{"formula": "SnO2 (P42/mnm) doped on the O site at an atomic ratio H/(H+O) of 2.08% (1.1×10²¹ cm⁻³)", "case": "without spin-orbit coupling, periodic arrangement of neutral dopant atoms, undoped bulk r2SCAN cell dimensions", "xc": "HSE06 on r²SCAN geometries", "remark": "this method missed its lab check", "rigid-band optical mass m*_opt along c of the undoped crystal at matched electron density [m_e]": 0.338, "rigid-band optical mass m*_opt perpendicular to c of the undoped crystal at matched electron density [m_e]": 0.416}
{"formula": "Ru(0001) surface, no adsorbates or surface termination groups", "case": "reaction BCl3 → BCl2* + Cl* (dissociative adsorption), 1.01 nm² surface cell", "xc": "r²SCAN+rVV10", "transition-state interatomic distance of the B–Cl bond broken in the reaction [Å]": 2.11, "lower bound on the magnitude of the imaginary frequency at the transition state [cm-1]": 161}
{"formula": "polar o-HfO2 co-doped with cation-site La (6.25%) and anion-site F (3.12%)", "case": "cell relaxed to zero stress, single Hf30La2O62F2 SQS, all units switched together through Pbcm, oxygen penetrating the cation planes", "xc": "r2SCAN meta-GGA", "remark": "the same calculation in r2SCAN+rVV10 missed its lab check; real films switch at far lower fields", "E_c (intrinsic, max. path slope, forward) [MV/cm]": 18.5, "ideal coercive field from the steepest point of the switching energy profile, backward [MV/cm]": 17.7}
{"formula": "gaseous MeCp", "case": "name: methylcyclopentadienyl radical", "xc": "B2GP-PLYP-D3(BJ)//ωB97X-D3(BJ)", "remark": "not checked against measurements", "vertical IE [eV]": 8.08, "VEA [eV]": 1.45, "VDE (anion) [eV]": 1.85}
{"formula": "film of HfO2 on SiO2-covered Si(110)", "case": "Hf atom (bonded to 6 O at 2.01 to 2.20 Å; 5.0 Å into the amorphous HfO2 from the SiO2/HfO2 interface nearest the channel's upper face) in a stack", "xc": "PBEsol ΔSCF on HSE06 geometries", "remark": "atoms' shifts narrowly missed their lab check; one small model of the interface; a final state kept from drawing electrons into an empty level; the frozen core made Hf's shifts 21% too large in test molecules", "Hf 4f chemical shift from the average binding energy in the bulk-like region of the amorphous HfO2 [eV]": 0.14, "initial-state shift ΔE_B of the Hf 4f level relative to its mean in the interior of the amorphous HfO2 [eV]": 0.19, "screening contribution to the Hf 4f binding energy shift relative to the average in the amorphous HfO2 interior [eV]": -0.05}
{"formula": "a-InGaO (In:Ga = 1:5)", "case": "O atom (bonded to 3 Ga; 3.99 Å from the defect) at an O vacancy holding one H (charge +1; as H on metal; the missing O was bonded to 1 In and 2 Ga; nearest metals Ga at 1.8 Å, In at 2.2 Å, Ga at 2.3 Å, Ga at 3.4 Å and Ga at 3.7 Å)", "xc": "HSE06 on r²SCAN geometries", "remark": "such values missed their lab check; a learned potential made the glass", "C_Q (e²qQ/h) of ¹⁷O [MHz]": 5.81}
{"formula": "ionizing electron–SnF(NH2)3 collision producing SnF(NH2)2 + NH2⁺ + 2e in the gas phase", "xc": "ωB97M-V//ωB97X-D3(BJ)", "remark": "not checked against measurements", "minimum energy thermochemically required for the reaction at 0 K [eV]": 14.23}
{"formula": "Ga dangling bond (backed by two As and one O) with Si in place of the Ga near the interface of Al2O3 on cation-terminated In0.5Ga0.5As(001)", "case": "d = 0.4 Å into In0.5Ga0.5As, measured from interface 1 (Al2O3 on the upper, cation-terminated (001) face of In0.5Ga0.5As)", "xc": "r2SCAN meta-GGA", "remark": "one site in one model; the defect moves or rebonds away from this site; not checked against measurements", "passivation reaction energy (negative if exothermic) exchanging atoms with Si and α-Ga (Fermi level at mid-gap of In0.5Ga0.5As) [eV]": 0.72}
{"formula": "interstitial chlorine in amorphous indium gallium zinc oxide (In:Ga:Zn = 1:1:4)", "case": "relative to ½Cl2 with E_F at the conduction band minimum, for a site whose q = -1 configuration is chloride, Cl bridging two Zn atoms at 2.31 and 2.71 Å", "xc": "HISS", "remark": "a learned potential made the glass; not checked against measurements; one site in one model", "E_f (q = -1) [eV]": -1.83}
{"formula": "non-crystalline InGaZnO4", "case": "O atom (bonded to 2 In and 1 Zn; 3.23 Å from the defect) at an O vacancy holding one H (charge +1; as H on metal; the missing O was bonded to 1 In, 1 Ga and 1 Zn; nearest metals Zn at 1.9 Å, Ga at 2.0 Å, In at 2.2 Å, Ga at 2.6 Å and Ga at 2.9 Å)", "xc": "HSE06 on r²SCAN geometries", "remark": "such values missed their lab check; a learned potential made the glass", "C_Q (e²qQ/h) of ¹⁷O [MHz]": 5.99}
{"formula": "α-cristobalite SiO2(101) with 4.9 single silanols per nm²", "case": "C atom (bonded to 3 H and Al) of intact adsorbed AlMeCl2, coverage 0.61 per nm²", "xc": "r²SCAN ΔSCF on r²SCAN+rVV10 geometries", "remark": "not checked against measurements", "core-level C 1s binding-energy shift (relative to C bonded to 3 H and Al in gaseous AlMeCl2) [eV]": -1.37, "initial-state part of the C 1s shift (relative to C bonded to 3 H and Al in gaseous AlMeCl2) [eV]": -0.85, "final-state (screening) part of the C 1s shift (relative to C bonded to 3 H and Al in gaseous AlMeCl2) [eV]": -0.52}
{"formula": "the reaction HCN* → CH* + N* on Al-terminated γ-TiAl(110)", "xc": "optB88-vdW//rev-vdW-DF2", "remark": "the same calculation in rev-vdW-DF2 missed its lab check", "intrinsic activation energy of the surface step, from the adsorbed reactant [eV]": 0.57, "E_a,app (from the gas-phase reactant) [eV]": -1.96}
{"formula": "scission of SiH4* into SiH3* and H* on Si-terminated MnP-type RhSi(011) (cell axes ordered b < a < c)", "xc": "optB88-vdW//rev-vdW-DF2", "remark": "not checked against measurements", "reaction energy relative to isolated adsorbed species, without coadsorbate interactions [eV]": -0.97}
{"formula": "monoclinic hafnia", "sg": "P21/c, #14", "case": "F(i)–H(i) complex, net magnetization 0 μB (q = 0), 1 μB (q = -1)", "xc": "HISS + one-dimensional multiphonon theory with HSE06 coupling", "remark": "one charge is never the lowest (negative U); from an extrapolated curve; such values missed their lab check badly, and real capture can be far faster", "electron capture cross-section σ_n at 300 K via direct multiphonon emission, defect charge q = 0 before capture [cm²]": 3.7e-16}
{"formula": "the reaction RhH(PF3)4(g) + Al(CH3)3(g) → RhAl(s) + 4 PF3(g) + C2H6(g) + CH4(g)", "xc": "ωB97M-V with measured sublimation enthalpies and rev-vdW-DF2's formation energy of the solid", "remark": "this method missed its lab check", "enthalpy change of the reaction at 298 K [eV]": -1.61}
{"formula": "adsorbate-free W (110) facet", "case": "C atom (in C2H5S; bonded to 3 H and C) of the adsorbed product of the step EtSH → SEt* + H* (EtSH dissociates at a bond to H), at a coverage of 0.88/nm²", "xc": "r²SCAN ΔSCF on r²SCAN+rVV10 geometries", "remark": "not checked against measurements; the product may have lower forms", "core-level C 1s binding-energy shift (relative to C bonded to 3 H and C in gaseous EtSH, after adding the adsorbate-free surface's work function) [eV]": -0.93, "initial-state part of the C 1s shift (relative to C bonded to 3 H and C in gaseous EtSH, after adding the adsorbate-free surface's work function) [eV]": 1.07, "final-state (screening) part of the C 1s shift (relative to C bonded to 3 H and C in gaseous EtSH, after adding the adsorbate-free surface's work function) [eV]": -2.00}
{"formula": "missing oxygen atom in amorphous In-Zn oxide with an In-to-Zn atomic ratio of 2:1", "case": "N = 168 atoms, sample 7, E_F − E_CBM = 0, with respect to ½O2", "xc": "HSE06 (relaxed in HSE06)", "remark": "a learned potential made the glass; not checked against measurements; corrected for the glass's own relaxation", "E_f + E_m (lowest formation energy, long-range migration barrier), q = +2 [eV]": 2.63}
{"formula": "wurtzite GaN co-doped with Mg (25% of cation sites) and Mo (8.33% of cation sites)", "case": "stress-free, Ga32Mg12Mo4N48 SQS supercell, one configuration", "xc": "r2SCAN meta-GGA", "remark": "not checked against measurements", "lattice parameter a [Å]": 3.257, "c-axis length [Å]": 5.222}
{"formula": "zincblende gallium arsenide", "case": "P(Ga), net charge +2 per defect, number density 1 x 10^20/cm^3, scattering by free charge carriers excluded", "xc": "HSE06 (partly with r²SCAN force constants) + T-matrix and Boltzmann transport", "remark": "the same calculation in r2SCAN missed its lab check on dopants that give free carriers; the defect's scattering is probably a little low", "thermal conductivity (lattice part, 200 K) [W m-1 K-1]": 51.7, "thermal conductivity (lattice part, 400 K) [W m-1 K-1]": 26.4, "thermal conductivity (lattice part, 600 K) [W m-1 K-1]": 17.6}
{"formula": "amorphous Ga2O3", "case": "O atom (bonded to 3 Ga; 2.81 Å from the defect) at an O vacancy (charge 0; the missing O was bonded to 3 Ga; nearest metals Ga at 1.6 Å, Ga at 1.6 Å, Ga at 3.0 Å, Ga at 3.1 Å and Ga at 3.8 Å)", "xc": "LAK on r²SCAN geometries", "remark": "such values missed their lab check; a learned potential made the glass", "C_Q (e²qQ/h) of ¹⁷O [MHz]": 5.66}
{"formula": "the reaction CH2CHC(C)O* + O* → CHCHC(C)O* + OH* on Mo(321)", "xc": "harmonic transition-state theory on r²SCAN+rVV10//rev-vdW-DF2", "remark": "the same calculation in rev-vdW-DF2 missed its lab check on barriers", "log10 of the forward reaction rate per site in s⁻¹ at unit coverages and 200 °C": 0.8, "log10 of the forward reaction rate per site in s⁻¹ at unit coverages and 300 °C": 2.9, "log10 of the forward reaction rate per site in s⁻¹ at unit coverages and 400 °C": 4.3, "log10 of the reverse rate constant in s⁻¹ at 300 °C, per site at unit coverages": 4.2}
{"formula": "(OH + H)/Si(100)-(2×1) (1 OH and 1 H per dimer, all OH on the same side of the row)", "case": "reaction Si-H* + Ru(EtCp)2 → Si-Ru(EtCp)* + EtCpH (Ru(EtCp)2 = bis(ethylcyclopentadienyl)ruthenium) at a full inhibitor layer of (dimethylamino)trimethylsilane (bound by SiMe3(NMe2) + H* → SiC3H9* + C2H7N; 3.4 per nm²), 1.18 nm² slab cell, gas phase at 10 Pa", "xc": "transition-state theory on ωB97M-V//r²SCAN+rVV10", "remark": "not checked against measurements; crowded by its periodic images; from a constrained structure, not a true saddle; with estimated vibrations", "log10 of the first-order rate constant for reaction of the adsorbed species, in s⁻¹, at 250 °C": -64.7}
{"formula": "α-aluminum oxide", "sg": "R-3c, #167", "case": "Nb(Al)", "xc": "r²SCAN with HSE06 band edges", "highest thermodynamically stable charge state [e]": 2, "lower limit of the stable charge states [e]": -1}
{"formula": "non-crystalline Cu65P35", "case": "rapidly cooled from the liquid state", "xc": "r²SCAN on PBEsol geometries", "remark": "a learned potential made the glass", "total DOS per atom at the Fermi energy [states/(eV atom)]": 0.30}
{"formula": "4H-silicon carbide", "sg": "P63mc, #186", "case": "C(Si), 4H polytype, charge 0, on the Si site with 4 C at 1.88 to 1.89 Å, atom: Si with 4 C at 1.88 Å, 5.1 Å from the defect", "xc": "HSE06 ΔSCF on r²SCAN geometries", "remark": "such values missed their lab check; the frozen core may make Si's shifts 10 to 20% too large", "silicon 2p core-electron binding energy minus its value at the same site in the defect-free lattice [eV]": -0.05, "Si 2p core-level binding energy shift relative to the average over Si sites in the perfect crystal [eV]": -0.07}
{"formula": "HBr adsorption on the pristine TiN(111) slab with Ti termination", "case": "adsorbed without dissociation, 1.08/nm²", "xc": "r²SCAN+rVV10", "remark": "the slab's magnetism is unchecked; the slab's magnetism is probably much exaggerated; at best metastable, as a reacted form is lower in r2SCAN+rVV10", "shortest bond from adsorbate Br to surface Ti [Å]": 2.68, "maximum change in Br–H bond length upon adsorption [Å]": 0.050}
{"formula": "an isolated pair of neutral N and W atoms", "case": "lowest electronic state found, relative to the separate atoms", "xc": "scalar-relativistic LDA", "remark": "not checked against measurements; lacks spin-orbit coupling, which matters here", "E_int at R = 0.8 Å [eV]": 130.8, "E_int at R = 0.9 Å [eV]": 71.67, "E_int at R = 1 Å [eV]": 37.73, "E_int at R = 1.1 Å [eV]": 17.83, "E_int at R = 1.2 Å [eV]": 5.937, "E_int at R = 1.3 Å [eV]": -1.144}
{"formula": "CH4 on the Al-precovered (12.8 atoms nm⁻²), Al/Ni-terminated NiAl(110) surface", "case": "surface cell area 0.94 nm²", "xc": "r²SCAN+rVV10//rev-vdW-DF2", "remark": "the same calculation in rev-vdW-DF2 missed its lab check on clean surfaces", "adsorption energy, with more negative values meaning stronger binding [eV]": -0.11, "change in E_ads with respect to the pristine surface (positive = less strongly bound) [eV]": 0.01}
{"formula": "tetragonal germania", "case": "F(O)–Va(O) complex, minimum-energy geometry along the jump path", "xc": "DD-r²SCAN", "remark": "a rival form or path lies close; not checked against measurements", "lowest principal value of the elastic dipole tensor for q = +1, E_F = E_VBM (positive = expansive) [eV]": -9.2, "elastic dipole P_mid (intermediate eigenvalue, positive for outward expansion of the crystal), charge +1, E_F = VBM [eV]": -1.4, "elastic dipole tensor, max. principal value (q = +1, E_F at VBM, > 0 for expansion) [eV]": 4.4}
{"formula": "gas-phase reaction CH3Br → CH3 + Br", "xc": "r²SCAN-D4//PBE0-D3(BJ)", "molar reaction enthalpy at 298 K [kJ/mol]": 276.4}
{"formula": "gas-phase reaction HfCpCl3 + SiH(OSiH3)3 → HfHCl3 + Si(OSiH3)3(cyclo[CHCHCHCHCH])", "case": "second reactant: a molecular model of a hydride; surface modeled: silica", "xc": "ωB97M-V//ωB97X-D3(BJ)", "remark": "not checked against measurements", "ΔH of reaction at 298 K [kJ/mol]": 178.7, "reaction free energy ΔG at 100 °C and 1 bar [kJ/mol]": 179.3, "reaction free energy ΔG at 200 °C and 1 bar [kJ/mol]": 179.2, "reaction free energy ΔG at 300 °C and 1 bar [kJ/mol]": 179.1, "reaction free energy ΔG at 400 °C and 1 bar [kJ/mol]": 178.8}
{"formula": "the gas-phase ligand exchange Pt(acac)2 + Zn(C2H5)2 → Pt(C2H5)(acac) + Zn(C2H5)(acac)", "case": "acac: acetylacetonate", "xc": "transition-state theory with Eckart tunneling on r²SCAN-D4//ωB97X-D3(BJ)", "remark": "not checked against measurements", "log10(k_∞/cm³ molecule⁻¹ s⁻¹) at 100 °C": -26.5, "log10(k_∞/cm³ molecule⁻¹ s⁻¹) at 200 °C": -24.2, "log10(k_∞/cm³ molecule⁻¹ s⁻¹) at 300 °C": -22.7, "log10(k_∞/cm³ molecule⁻¹ s⁻¹) at 400 °C": -21.6}